formula  case  method  remark  ¹⁷O NMR quadrupolar coupling parameter C_Q [MHz]
amorphous InGaZnO4 cooled from the melt at 270 K/ps  O atom (bonded to 1 In, 2 Ga and 1 Zn; 3.79 Å from the defect) at an O vacancy (charge +2; the missing O was bonded to 2 In and 1 Ga; nearest metals Ga at 2.1 Å, In at 2.4 Å, In at 2.8 Å, Ga at 3.5 Å and In at 3.8 Å)  LAK on r2SCAN geometries  such values missed their lab check; a learned potential made the glass; includes a lasting rearrangement of the glass  -2.31